{"compound": "one-layer-thick 2D MoS2", "system": "one impact of a neutral 25 eV Ne atom, impacting along the normal, in-plane distances 1.44 Å and 1.89 Å from two uppermost S atoms, at 0 K", "method": "RPBE molecular dynamics", "remark": "not checked against measurements; one trajectory, not a mean", "maximum kinetic energy of any recoiling slab atom [eV]": 2.37}